{"compound": "alpha-Al2O3", "space_group": "R-3c", "system": "Ca on Al's site next to F on O's site, charge +2, spin 1, about C1 symmetry, nucleus: Al with 6 O at 1.80 to 2.15 Å, 2.15 Å from the atom with the most spin", "method": "r²SCAN on HSE06 geometries", "remark": "the isotropic part lacks core polarization", "isotropic ²⁷Al HFCC [MHz]": -9.36, "²⁷Al dipolar hyperfine coupling b (A_∥ = a_iso + 2b) [MHz]": 0.17}
{"compound": "trinickel silicide (Ni3Si)", "space_group": "Pm-3m", "system": "one Br atom captured by the Ni monovacancy, Br coordinated by 11 Ni and 1 Si, one Si displaced from its site onto the Ni sublattice, vacancy formation energy included, Br from HBr with H2 as by-product, removed Ni referenced to elemental Ni", "method": "r²SCAN+rVV10 on rescaled r²SCAN geometries", "remark": "not checked against measurements", "solution energy without ZPE correction [eV]": 5.18, "dissolution energy with r2SCAN zero-point correction [eV]": 5.18}
{"compound": "polar orthorhombic (Pca21) HfO2 with Eu on 12.5% of the cation sites and compensating vacancies on 3.12% of the O sites", "system": "stress-free, one quasi-random Hf28Eu4O62 cell, uniform polarization reversal with the polar and spacer layers swapping roles", "method": "DFT (LDA)", "remark": "the same calculation in r2SCAN+rVV10 missed its lab check; real films switch at far lower fields", "forward-switching intrinsic E_c, from the steepest gradient of the energy–polarization path [MV/cm]": 8.6, "intrinsic E_c from the steepest slope of the path (backward) [MV/cm]": 1.9}
{"compound": "clean Au(111)", "system": "ordered monolayer of the phosphonic acid C11H26NO3P (R-PO(OH)2 → RPO3H* + ½ H2, R = 11-aminoundecyl), 3.92 × 10¹⁴ molecules/cm², 2 per cell", "method": "BEEF-vdW on rev-vdW-DF2 geometries", "remark": "this kind of calculation missed its lab check; such changes were mostly too negative; without the herringbone reconstruction", "overlayer-induced change in work function ΔW [eV]": -1.51}
{"compound": "Se-site-doped 2H-WSe2 (P63/mmc) with an atomic ratio O/(Se + O) of 1% (3.2×10²⁰ cm⁻³)", "system": "non-SOC calculation, bulk layered phase, ordered array of charge-neutral dopants, undoped lattice constants from r2SCAN+rVV10", "method": "r²SCAN on r²SCAN+rVV10 geometries", "remark": "not checked against measurements", "impurity potential seen by electrons 0.01 eV from E_C at a crystal momentum transfer of 0.76 Å⁻¹ (rms matrix element × V_cell) [eV Å³]": 10}
{"compound": "hydroxylated monoclinic HfO2(001) surface (7.6 bridging OH/nm²)", "system": "Hf atom (in C7H12HfNO; bonded to O, N and 5 C, and to 3 O of the surface) of the adsorbed product of the step O-Hf(C5H5)(NMe2)2* + H2O → O-Hf(C5H5)(NMe2)(OH)* + HNMe2 (earlier: HfCp(NMe2)3 binds at O-H and loses NMe2 as HNMe2), surface coverage 0.95 nm⁻²", "method": "HSE06 ΔSCF on r²SCAN+rVV10 geometries", "remark": "its lab check passed, but had no case like this; its calibration, in a metal, may not carry over; the product may have lower forms; less sure for a transition metal in a compound", "Hf 4f7/2 core-level binding energy (CLBE, from the surface's pre-adsorption vacuum level, aligned to one measured peak) [eV]": 21.53}
{"compound": "monoclinic ZrO2", "space_group": "P21/c", "system": "Ru on Zr's site, charge -1, spin 1/2, about C1 symmetry, nucleus: Ru with 6 O at 1.99 to 2.23 Å, part of the defect and with the most spin", "method": "DD-PBE0 on HSE06 geometries", "integrated spin magnetization in the atom's Voronoi volume [electrons]": 0.859}
{"compound": "transition state for the gas-phase ligand-exchange reaction HfF4 + BCl3 → HfClF3 + BCl2F", "system": "step 2 of 2 along the singlet reaction coordinate", "method": "ωB97X-D3(BJ)", "Hf-F bond length (bond that breaks during the reaction) [Å]": 2.26, "hafnium-fluorine bond order from Mayer analysis for the bond that the reaction breaks": 0.28, "B-Cl bond length (bond that breaks during the reaction) [Å]": 2.16, "boron-chlorine bond order from Mayer analysis for the bond that the reaction breaks": 0.56, "d(Hf–Cl) for the bond formed by the reaction [Å]": 2.48, "Mayer bond order (MBO) of the Hf–Cl bond created during the reaction": 0.73}
{"compound": "β-Ga2O3", "space_group": "C2/m", "system": "Ti on Ga's site next to a vacancy of Ga, charge +1, spin 1/2, on the Ga site with 4 O at a mean 1.84 Å and the Ga site with 4 O at a mean 1.84 Å, about C2 symmetry, nucleus: Ga with 4 O at 1.82 to 1.87 Å, 3.53 Å from the atom with the most spin, mean of 2 alike", "method": "DD-PBE0 on HSE06 geometries", "remark": "the ground state is unsure; may be spin-contaminated; the isotropic part lacks core polarization", "⁶⁹Ga isotropic hyperfine coupling [MHz]": 49.5, "⁶⁹Ga anisotropic hyperfine parameter b (A∥ = a + 2b) [MHz]": -1.19}
{"compound": "interstitial hydrogen close to the interface between pseudomorphic Al0.25Ga0.75As and GaAs(001)", "system": "site 0.1 Å into the GaAs layer from interface 1, +1 charge state bonded to 1 As + 1 Ga, -1 charge state bonded to 1 Ga", "method": "HISS", "remark": "one site in one model; the same calculation in HSE06 missed its lab check", "disproportionation energy U_eff for 2 D^q → D^(q+1) + D^(q−1), q = 0 [eV]": -0.78}
{"compound": "polar orthorhombic (Pca21) Hf0.25Zr0.75O2 with Ba on 3.12% of the cation sites and compensating vacancies on 1.56% of the O sites", "system": "zero stress, one Zr24Hf7BaO63 special quasirandom structure (SQS)", "method": "r²SCAN+rVV10", "V/N_cation [Å³]": 34.03, "mean anion polar displacement (fluorite reference) [Å]": 0.291}
{"compound": "Mg on Ga's site with added H near the interface of Si3N4 on the polar faces of GaN", "system": "at a depth of 3.2 Å in GaN, measured from interface 1 between its Ga face (0001) and Si3N4", "method": "HISS", "remark": "one site in one model; its depth differs with its charge; not checked against measurements", "binding energy relative to an isolated H atom (positive if bound) with the Fermi level at the valence band maximum of GaN [eV]": 5.77, "energy gain on capture of a neutral H atom from vacuum (Fermi level at the centre of the GaN gap, positive if exothermic) [eV]": 3.74, "energy cost of removing the bound H as a free atom with E_F at the conduction band edge of GaN [eV]": 1.72}
{"compound": "amorphous In-Ga-Zn-O (In:Ga:Zn = 4:2:3)", "system": "Zn atom (bonded to 4 O; to 5 O without the defect; 3.50 Å from the defect) at an O vacancy with one H 2.8 Å away (charge -1; as H on metal; the missing O was bonded to 3 In; the metals nearest to the vacant site are In at 1.9 Å, In at 2.0 Å, In at 2.5 Å, In at 3.1 Å and In at 3.2 Å)", "method": "HSE06 on r²SCAN geometries", "remark": "such values missed their lab check; a learned potential made the glass; metals trap two of the electrons, and in HSE06 such forms are almost never as stable as charge +1; the sign means little, as η is near 1", "⁶⁷Zn quadrupolar coupling constant C_Q [MHz]": -14.2}
{"compound": "amorphous In-Zn oxide (In:Zn = 1:2)", "system": "O atom (bonded to 2 In and 1 Zn; 3.24 Å from the defect) at an O vacancy (charge +2; the missing O was bonded to 2 In and 2 Zn; nearest metals Zn at 1.9 Å, In at 1.9 Å, Zn at 2.0 Å, In at 2.5 Å and Zn at 3.0 Å)", "method": "HSE06 on r²SCAN geometries", "remark": "such values missed their lab check; a learned potential made the glass", "¹⁷O NMR quadrupolar coupling parameter C_Q [MHz]": 4.17}
{"compound": "B at the Σ3 (110) twist grain boundary in bcc W", "system": "one solute atom per 0.85 nm²", "method": "DFT-PBEsol", "remark": "the same calculation in r2SCAN missed its lab check", "energy change on moving the solute from an interstitial site in bulk W to the most stable segregation site [eV]": -1.58}
{"compound": "amorphous ternary oxide containing indium and gallium in a mole ratio of 1 to 1", "system": "O atom (bonded to 3 Ga at 1.89 to 1.92 Å), quenched, defect-free, sample ID 7", "method": "r²SCAN with semicore states", "remark": "such values missed their lab check; a learned potential made the glass", "¹⁷O NMR quadrupolar coupling parameter C_Q [MHz]": 6.31}
{"compound": "amorphous SiO2 capped with amorphous Hf0.5Zr0.5O2", "system": "Si atom (bonded to 4 O at 1.60 to 1.65 Å; 3.4 Å from the defect's centre; 2.3 Å into the amorphous SiO2 from the interface) at interstitial H (charge +1; 2.0 Å into the amorphous SiO2 from the interface) in a stack", "method": "HSE06 ΔSCF", "remark": "atoms' shifts narrowly missed their lab check; one small model of the interface; the frozen core made Si's shifts 12% too large in test molecules; not converged with the cell's size", "Si 2p CLS vs. mean BE inside defect-free a-SiO2 [eV]": 0.17}
{"compound": "reaction Mo(CH2CHCH2)Cp(CO)2* → Mo(CH2CHCH2)Cp(CO)* + CO* on Mo(110) precovered with 11.4 H per nm²", "system": "lateral cell area: 1.75 nm²", "method": "harmonic transition-state theory on RPBE//rev-vdW-DF2", "remark": "an adsorbed state may be short-lived; the barrier may be far too high, as the top wasn't joined to the reactant; no saddle, as the path falls straight to the products; may be too fast, as any rise to the separated fragments isn't counted", "log10 of the forward rate coefficient in s⁻¹ at 200 °C": 7.6, "log10 of the forward rate coefficient in s⁻¹ at 300 °C": 8.7, "log10 of the forward rate coefficient in s⁻¹ at 400 °C": 9.5}
{"compound": "calcium oxide (CaO)", "space_group": "Fm-3m", "system": "under [110] uniaxial tensile stress", "method": "DFT (r2SCAN)", "remark": "past the first instability in r2SCAN", "[001] lateral strain at a longitudinal tensile strain of 17.5% [%]": -4.1, "[001] lateral strain at a longitudinal tensile strain of 20% [%]": -4.7, "[001] lateral strain at a longitudinal tensile strain of 22.5% [%]": -5.2, "[001] lateral strain at a longitudinal tensile strain of 25% [%]": -5.6, "[001] lateral strain at a longitudinal tensile strain of 27.5% [%]": -6.1, "[001] lateral strain at a longitudinal tensile strain of 30% [%]": -6.6}
{"compound": "the gas-phase protolysis GeCl4 + CH3SH → GeCl3SCH3 + HCl", "method": "transition-state theory with Eckart tunneling on PW6B95-D3(BJ)//ωB97X-D3(BJ)", "remark": "the same calculation in ωB97M-V missed its lab check on rates", "log₁₀[k_∞(100 °C)/(cm³ molec⁻¹ s⁻¹)]": -27.0, "log₁₀[k_∞(200 °C)/(cm³ molec⁻¹ s⁻¹)]": -24.2, "log₁₀[k_∞(300 °C)/(cm³ molec⁻¹ s⁻¹)]": -22.4, "log₁₀[k_∞(400 °C)/(cm³ molec⁻¹ s⁻¹)]": -21.1}
{"compound": "Ge(111) with one H on each top Ge atom", "system": "etch step (*Ge)GeCl3 + Cl(g) → *Ge• + GeCl4(g) (Cl• breaking the last Ge-Ge back bond), A = 1.25 nm² per surface cell", "method": "r²SCAN+rVV10", "remark": "not checked against measurements; its electronic state is in doubt; without the halogen atom's spin-orbit coupling", "energy of reaction between the separated reactants and the separated products [eV]": -0.99, "ΔE from separated reactants to adsorbed products, prior to desorption [eV]": -1.28}
{"compound": "amorphous ternary oxide containing gallium and zinc in a mole ratio of 5 to 1", "system": "Ga atom (bonded to 4 O; to 5 O without the defect; 2.71 Å from the defect) at interstitial H (charge -1; as H on metal; nearest metals Ga at 1.6 Å, Ga at 2.6 Å, Ga at 2.7 Å, Ga at 2.8 Å and Zn at 2.9 Å)", "method": "DFT (r2SCAN)", "remark": "such values missed their lab check; a learned potential made the glass; usually not the lowest form at this charge", "nuclear quadrupole coupling constant C_Q of ⁷¹Ga [MHz]": 20.1, "asymmetry parameter η of the electric field gradient tensor": 0.09}
{"compound": "aqueous-phase ligand substitution [Zn(H2O)6]²⁺ + C6H8N3O2⁻ → [Zn(C6H8N3O2)(H2O)3]⁺ + 3 H2O", "system": "ligand, in any protonation state: L-histidinate", "method": "PBE0-D3(BJ)/SMD//B3LYP-D4 with 12 explicit outer waters", "remark": "the same calculation in ωB97M-V/SMD missed its lab check; the method's mean absolute error on like measurements is 3.3 log units", "log K for binding at 25 °C": 12.0}
{"compound": "oxidative attack of aqueous H2O2, together with HCl, on the Ge–Si bond of the SiGe model cluster GeH(SiH3)2-SiH3", "system": "3 extra explicit H2O, preassociated etchant at 1 mol/L, concerted oxidation", "method": "ωB97M-V/SMD//B3LYP-D4", "remark": "this method missed its lab check", "G_rel of the reactant complex (RC) at 25 °C, with the infinitely separated reactants set to zero [kJ/mol]": 32.1, "ΔG‡ (separated-reactant reference), Ge-O and Si-O formation with Ge-Si and O-O rupture and 2 H transfers, 25 °C [kJ/mol]": 139.3, "Gibbs free energy change from the separated reactants to the product complex at 25 °C [kJ/mol]": -419.9}
{"compound": "interstitial O near the SiO2/Si0.75Ge0.25(001) interface, with the Si0.75Ge0.25 strained to Si", "system": "2.4 Å into the amorphous SiO2 from interface 1, bonded to 2 Si at charge 0, bonded to 2 Si at charge -2, Fermi level at the VBM of Si0.75Ge0.25, against O2 molecules", "method": "HISS", "remark": "one site in one model; the defect moves or rebonds away from this site; its depth differs with its charge; not checked against measurements", "defect formation energy E_f for q = -1 [eV]": 1.50}
{"compound": "structurally distorted (100)-oriented cubic TaN with a bare surface", "system": "intact adsorbed HNMe2, surface coverage 0.65 nm⁻²", "method": "r²SCAN on r²SCAN+rVV10 geometries", "remark": "the thin slab distorts; the surface is metastable, as it has a lower form", "work function of the adsorbate-covered surface [eV]": 2.75}
{"compound": "HfSiO4", "space_group": "I41/amd", "system": "vanadium (V, which isn't a vacancy) on Hf's site, charge -1, spin 1, about Cs symmetry", "method": "DD-PBE0 on HSE06 geometries", "spin population summed over all Hf atoms [electrons]": 0.01, "spin population summed over all O atoms [electrons]": 0.09, "spin population summed over all Si atoms [electrons]": 0.01, "spin population summed over all V atoms [electrons]": 1.90}
{"compound": "amorphous ternary oxide containing gallium and zinc in a mole ratio of 1 to 1", "system": "O atom (neighbours Ga at 1.84 Å (which has 4 O), Ga at 1.89 Å (4 O), Zn at 2.03 Å (4 O)), pristine, quenched model 8, 1 eV broadening, energies calibrated against the measured ZnO peak", "method": "r²SCAN with a full core hole", "remark": "such values missed their lab check; a learned potential made the glass", "oxygen K-edge photoabsorption onset (defined by σ reaching 0.25 Mb) [eV]": 532.59, "intensity-weighted mean energy of the O K-edge absorption (528–548 eV) [eV]": 538.58, "energy position of peak 1 of 3 in the O K-edge X-ray absorption near-edge structure [eV]": 534.6, "O K-edge XAS peak position (peak 2 of 3) [eV]": 537.5, "photon energy at the 3rd of 3 O K-edge absorption maxima [eV]": 542.4}
{"compound": "dehydrated amorphous SiO2 surface exposing strained silicon atoms and bearing 1.4 free OH groups per square nanometer", "system": "N atom (in C9H17N2Zr; bonded to 2 C and Zr; N-C 1.44 to 1.46 Å, N-Zr 2.05 Å) of reacted ZrCp(NMe2)3 (split into C9H17N2Zr (on O) and C2H6N (on Si)), surface coverage 0.69 nm⁻²", "method": "HSE06 ΔSCF on r²SCAN+rVV10 geometries", "remark": "not checked against measurements; one small patch, and a learned potential made the glass; the surface is metastable, as it has a lower form; other products may be lower", "shift in N 1s binding energy from N bonded to 2 C and Zr in gas-phase ZrCp(NMe2)3 (mean over 3 atoms) [eV]": 0.42}
{"compound": "cubic yttrium oxide", "space_group": "Ia-3", "system": "aluminum-hafnium pair (Al_Y–Hf_Y), most stable configuration of each charge state", "method": "hybrid DFT (HSE06)", "remark": "the supercell may bias an open shell's anisotropy; unreliable, as a carrier is only weakly bound; not checked against measurements", "CTL (0/-1) referenced to the valence band edge, cell volume changed hydrostatically by -1.5% [eV]": 5.551, "CTL (0/-1) referenced to the valence band edge, cell volume changed hydrostatically by +1.5% [eV]": 5.197, "(0/-1) transition level above the valence band maximum under -2% biaxial (001) in-plane strain, for the lowest-energy orientation [eV]": 5.522, "(0/-1) transition level above the valence band maximum under +2% biaxial (001) in-plane strain, for the lowest-energy orientation [eV]": 4.994, "thermodynamic transition level (0/-1) relative to the valence band maximum, uniaxial stress along [110] giving -1% strain, energetically preferred orientation [eV]": 5.405, "thermodynamic transition level (0/-1) relative to the valence band maximum, uniaxial stress along [110] giving +1% strain, energetically preferred orientation [eV]": 5.340}
{"compound": "zinc oxide (ZnO)", "system": "vacant O lattice site, charge-neutral", "method": "r²SCAN + T-matrix", "remark": "not checked against measurements; a lower structure may have been missed; this charge state may not be the stable one", "lowest resonance frequency of phonon scattering from scattering phase shifts, sharp and broad resonances alike [THz]": 2.7}
{"compound": "otherwise H-covered Si(001)-2×1", "system": "reaction Si2H5* + H* → SiH2* + SiH4(g) (elimination from an adsorbed fragment; the group's SiH3 leaves with the other site's H, and its Si atom bonds to that site) at the two atoms of one dimer (Si-Si2H5 and Si-H), 2.36 nm² cell", "method": "rev-vdW-DF2//r²SCAN+rVV10", "remark": "not checked against measurements", "E_a,fwd, largest local-minimum-to-saddle rise [eV]": 2.52, "reverse activation barrier, largest minimum-to-saddle rise [eV]": 1.45}